First-principles data

Crystal  Symmetry  System  Theory  Remark  Result
InIr  C2/m  (100) slab, 6.5 Å thick film  PBEsol  doubtful: the cells may differ in a second way, such as a distortion that only some of them made, so their differences needn't come from the stated change  density of states within about 0.2 eV of the Fermi level 0.637 states/eV per atom
Ti$_{2}$CrTe$_{4}$  C2/m  (110) slab, 10.8 Å thick film  LDA  -  density of states within about 0.2 eV of the Fermi level 0.713 states/eV per atom; spin polarisation near the Fermi level 17.92 %; largest spin moment on one atom 3.395 μB
Al$_{2}$IrLa  R3m  -  HSE06  -  density of states within about 0.2 eV of the Fermi level 0.581 states/eV per atom; mean Fermi velocity 4.502 10⁵ m/s
η-Sn$_{4}$Au  Ccce  (010) slab, 17.6 Å thick film  HSE06  doubtful  density of states within about 0.2 eV of the Fermi level 0.454 states/eV per atom
Al$_{2}$Hf$_{3}$  -  slab cut parallel to the (100) plane, ~11 Å thick, outermost Al replaced by In  r2SCAN  -  density of states within about 0.2 eV of the Fermi level 0.969 states/eV per atom
VNbTa$_{3}$  C2/m  -  HSE12s  -  density of states within about 0.2 eV of the Fermi level 1.221 states/eV per atom
W$_{2}$TaZrC$_{4}$  P2$_{1}$/m  (010) slab, 4.7 Å thick film  PBEsol  -  density of states within about 0.2 eV of the Fermi level 0.520 states/eV per atom
silver(I) fluoride (AgF)  P6$_{3}$/mmc  (10-10) slab, 13.2 Å thick film  r2SCAN  -  density of states within about 0.2 eV of the Fermi level 0.083 states/eV per atom
VSiSb  P4/nmm  -  MVS  -  density of states within about 0.2 eV of the Fermi level 0.224 states/eV per atom
VHfS$_{2}$Se$_{2}$  Cm  free-standing 2D crystal, 1L nanosheet  optPBE-vdW  -  density of states within about 0.2 eV of the Fermi level 0.439 states/eV per atom; spin polarisation near the Fermi level 82.93 %; largest spin moment on one atom 1.184 μB
La3In2Ga  P-3m1  (10-10) surface, 9.4 Å film  PBEsol  -  density of states within about 0.2 eV of the Fermi level 0.704 states/eV per atom
MoW$_{4}$Nb$_{3}$  P4mm  (110) slab, 9.0 Å thick film  r²SCAN+D3(BJ)-ATM+SOC  -  density of states within about 0.2 eV of the Fermi level 0.743 states/eV per atom
Au$_{2}$Pd  R-3m  (11-20) slab, 5.7 Å thick film  HSE06  -  density of states within about 0.2 eV of the Fermi level 0.339 states/eV per atom
TiCeGe  P4/nmm  (100) slab, 8.0 Å thick film  PBEsol  -  density of states within about 0.2 eV of the Fermi level 2.737 states/eV per atom; spin polarisation near the Fermi level 52.51 %; largest spin moment on one atom 0.980 μB
PdRh$_{8}$  I4/mmm  (110) slab, 11.4 Å thick film  rVV10  -  density of states within about 0.2 eV of the Fermi level 1.620 states/eV per atom
MnCuSrTe$_{3}$  P2$_{1}$/m  (010) slab, 8.3 Å thick film  PBEsol  -  density of states within about 0.2 eV of the Fermi level 0.292 states/eV per atom; spin polarisation near the Fermi level 99.69 %; largest spin moment on one atom 3.744 μB
Cr3CN  Cmcm  (110) surface, 7.9 Å film  PBEsol  -  density of states within about 0.2 eV of the Fermi level 0.990 states/eV per atom
CuNiLaSi$_{2}$  I-4m2  (100) slab, 8.2 Å thick film  HSE06  -  density of states within about 0.2 eV of the Fermi level 0.561 states/eV per atom
PtCoFe  I4mm  (110) slab, 3.8 Å thick film  PBEsol  -  density of states within about 0.2 eV of the Fermi level 1.208 states/eV per atom; spin polarisation near the Fermi level -67.81 %; largest spin moment on one atom 3.040 μB
Ag2Al  Cm  (010) surface, 5.8 Å film  LDA  doubtful  density of states within about 0.2 eV of the Fermi level 0.255 states/eV per atom
Al$_{3}$Co$_{2}$Fe  P4/mmm  (110) slab, 6.0 Å thick film  GAM  -  density of states within about 0.2 eV of the Fermi level 0.832 states/eV per atom; spin polarisation near the Fermi level -36.40 %; largest spin moment on one atom 2.425 μB
Zr2CoGe  P21/m  (001) surface, 13.7 Å film  HISS  -  density of states within about 0.2 eV of the Fermi level 0.534 states/eV per atom
Pd$_{5}$Rh  Cmmm  (010) slab, 17.4 Å thick film  rMS-RPBEl  -  density of states within about 0.2 eV of the Fermi level 1.917 states/eV per atom
SnZn$_{2}$Ag$_{2}$  P4/mbm  -  PBEsol  -  density of states within about 0.2 eV of the Fermi level 0.280 states/eV per atom
PdPt  P-6m2  (11-20) slab, 12.2 Å thick film  HSE12  doubtful  density of states within about 0.2 eV of the Fermi level 0.797 states/eV per atom
Cu$_{7}$Ag  -  slab cut parallel to the (100) plane, thickness ≈ 7 Å  mBEEF  -  density of states within about 0.2 eV of the Fermi level 0.314 states/eV per atom
CuPd$_{6}$Ba$_{2}$P  R-3m  (11-20) slab, 6.8 Å thick film  PBEsol  -  density of states within about 0.2 eV of the Fermi level 0.511 states/eV per atom
Al$_{2}$CuNi  P4/mmm  (110) slab, 8.2 Å thick film  SCAN+rVV10  -  density of states within about 0.2 eV of the Fermi level 0.357 states/eV per atom
Ni$_{2}$CoMo  I4/mmm  (100) slab, 8.7 Å thick film  mBEEF  -  density of states within about 0.2 eV of the Fermi level 1.108 states/eV per atom
PtPd5GeSi2  Amm2  (010) surface, 16.7 Å film  r²SCAN+SOC  -  density of states within about 0.2 eV of the Fermi level 0.208 states/eV per atom
sodium ozonide (NaO$_{3}$)  Imm2  (100) slab, 9.3 Å thick film  HSE06  doubtful: the cells may differ in a second way, such as a distortion that only some of them made, so their differences needn't come from the stated change  density of states within about 0.2 eV of the Fermi level 0.407 states/eV per atom
Au$_{7}$Pd$_{2}$Ca$_{3}$  C2/m  (100) slab, 4.5 Å thick film  MS0  doubtful  density of states within about 0.2 eV of the Fermi level 0.435 states/eV per atom